DFT results

Crystal & Space group & Case & Method & Remark & Result \\
\hline
an isolated pair of neutral Na and I atoms & - & lowest electronic state found, classical scattering by the repulsive part of the potential, Na striking I at rest, by laboratory energy & scalar-relativistic r2SCAN & not checked against measurements & nuclear stopping power per unit atomic number density at 118 eV 114 eV Å²; nuclear stopping power per unit atomic number density at 354 eV 205 eV Å²; nuclear stopping power per unit atomic number density at 1181 eV 342 eV Å²; nuclear stopping power per unit atomic number density at 3543 eV 479 eV Å² \\
wurtzite ZnO & P63mc & C on O's site, in its lowest form at each charge & HSE & not checked against measurements & change in defect formation energy at -1.5% volumetric strain under hydrostatic deformation, charge state 0 43 meV; change in defect formation energy at +1.5% volumetric strain under hydrostatic deformation, charge state 0 -44 meV; formation energy at +2% (001) biaxial strain relative to the unstrained crystal, q = 0 -96 meV; ΔE_form (-1% strain, uniaxial stress ∥ [100], q = 0, most stable orientation) -18 meV; ΔE_form (+1% strain, uniaxial stress ∥ [100], q = 0, most stable orientation) -29 meV \\
hydrolysis of the Ge-Ge bond in Ge(GeH3)2(OH)-GeH3 (a cluster model of germanium) in aqueous solution & - & 3 additional explicit water molecules, pure water, direct pathway without an adduct & r2SCAN-D4/SMD//B3LYP-D4 & this method missed its lab check; no saddle was found, so a constrained structure stands in for it & relative Gibbs free energy of TS1 (Ge-O bond making, Ge-Ge bond breaking, 25 °C, separated reactants = 0) 141.9 kJ/mol \\
isolated Rh⁰–Ag⁰ atom pair & - & in the lowest electronic state located & scalar-relativistic r2SCAN & - & HOMO level at 1.4 Å separation -3.80 eV; HOMO level at 1.5 Å separation -4.09 eV; HOMO level at 1.6 Å separation -4.38 eV; HOMO level at 1.8 Å separation -4.63 eV; HOMO level at 2 Å separation -4.86 eV; HOMO level at 2.2 Å separation -4.99 eV \\
amorphous SiO2 with 4.1 OH per nm² & - & reaction [C4H6O2]H* + RuO4 → [C4H6O2]ORuO2(OH)* at a full inhibitor layer of butanoic acid (bound by nPrCOOH + OH* → C4H7O2* + H2O; 3.4 per nm²), 1.45 nm² cell & r2SCAN+rVV10 & not checked against measurements; one patch of a glass that a learned potential made; the slab has a lower form & ETS relative to the separated reactants 0.56 eV; barrier height measured from the adsorbed state 1.13 eV; energy change of reaction from isolated reactants to adsorbed products -1.43 eV \\
CH3NH2* → CH3NH* + H* on C49 TiSi2(021) (Si-terminated, a < c < b setting) & - & - & rev-vdW-DF2 & - & r(N···H) of the scissile bond in the transition structure 1.34 Å; TS imaginary mode frequency with a frozen slab (absolute value) 1184 cm-1; net Bader charge of the adsorbate at the transition state -0.43 e; ΔE_ZPE‡ for the forward reaction -0.18 eV \\
gaseous ReO3Me & - & - & PBE0-D3(BJ) & - & dipole moment 3.14 D; HOMO energy level -9.68 eV; calculated energy difference between the LUMO and the HOMO 6.84 eV; ZPE 121.0 kJ/mol; standard absolute molar entropy, 298 K 327 J/(mol K); harmonic wavenumber of the most intense infrared absorption 1030 cm-1 \\
As replacing Si at the (211) twin in C11b-structured MoSi2 & - & X_Si substitutional at the GB, distance to GB plane 3.4 Å, one X atom per 0.85 nm² & r²SCAN & not checked against measurements & ΔE_seg from a substitutional site in bulk MoSi2 (negative = attractive) 0.02 eV \\
neopentane adsorbed on bare Cu(111) & - & undissociated, 1.14 molecules/nm² & r2SCAN+rVV10 & this method missed its lab check & adsorption energy (negative if bound) -0.44 eV \\
freestanding (001)-oriented HfO2 thin film 2 cation layers thick, cut from the ferroelectric orthorhombic Pca2_1 phase & - & polar axis ∥ c, 2 (O → 2 F)/26 Å² on each face, +/− faces defined by as-cut P & one-shot HSE06 on r2SCAN+rVV10 orbitals and geometries & not checked against measurements; the film left that phase as it relaxed, and what it became depends on the search & surface excess energy per unit area, averaged over the top and bottom surfaces and referenced to the crystal and free HF and H2O at 0 K -1.458 J/m^2; energy measured from bulk monoclinic (P21/c) and reservoirs of free HF and H2O at 0 K -1120.4 meV per cation \\
Zn-Si co-doped h-BN-like GaN (12.5% Zn, 12.5% Si of cation sites), constrained to be planar & - & cell and ions relaxed to zero stress, single Ga36Zn6Si6N48 SQS cell & GGA-PBEsol & not checked against measurements & energy relative to the wurtzite-type (B4) structure 433.1 meV per formula unit \\
reaction Ru(CH3CH)Cp(CO)2* → RuCp(CO)2* + CH3CH* on Ru(10-15) & - & - & optB88-vdW//rev-vdW-DF2 & the same calculation in rev-vdW-DF2 missed its lab check & activation energy from the adsorbed reactant 0.03 eV \\
Nb & - & N_i diffusion, path: the lowest for long-range travel & GGA-PBEsol & this method makes the host too soft in shear; an unconfirmed saddle; this method missed its lab check & Em(ΔV/V0 = -1.5%, hydrostatic strain) 1.512 eV; Em(ΔV/V0 = +1.5%, hydrostatic strain) 1.439 eV; migration energy at -2% biaxial strain in the (110) plane for the most favorable orientation 1.480 eV; migration energy at +2% biaxial strain in the (110) plane for the most favorable orientation 1.531 eV; diffusion barrier for the most favourable orientation under uniaxial [100] loading, strain -1% 1.469 eV; diffusion barrier for the most favourable orientation under uniaxial [100] loading, strain +1% 1.520 eV \\
adsorbed Al(CH3)2F on Mo(111) & - & - & rev-vdW-DF2 & this method missed its lab check on binding energies & adsorption Gibbs free energy ΔG_ads(T, p) at T = 200 °C and p = 10 Pa, harmonic approximation -1.60 eV; adsorption Gibbs free energy ΔG_ads(T, p) at T = 300 °C and p = 10 Pa, harmonic approximation -1.30 eV; adsorption Gibbs free energy ΔG_ads(T, p) at T = 400 °C and p = 10 Pa, harmonic approximation -1.01 eV \\
extra hydrogen atom in an interstitial position near the Al2O3/SiC(0001) boundary (4H polytype) & - & 4.8 Å into the 4H-SiC from interface 2, the C face, (000-1), of 4H-SiC against Al2O3, bonded to 1 C + 1 Si at charge +1, bonded to 3 Si at charge -1 & HISS & one site in one model; shallow levels aren't counted & q(EF = E_VBM), 4H-SiC 1 e; thermodynamically stable charge state with the Fermi level at the 4H-SiC CBM -1 e \\
4H-SiC & P63mc, hexagonal & yttrium replacing silicon (YSi), lattice site of multiplicity 2 and Wyckoff letter a, bonded to 4 C, bond lengths averaging 1.88 Å & r2SCAN with HSE06 band edges & less sure for a partly filled d or f shell; the host's gap may be too narrow; this method missed its lab check & donor level (+1/0) above Ev 0.45 eV; donor ionization energy (+1/0) 2.69 eV; acceptor ionization energy (0/-1) 0.99 eV; acceptor level (0/-1) below Ec 2.15 eV \\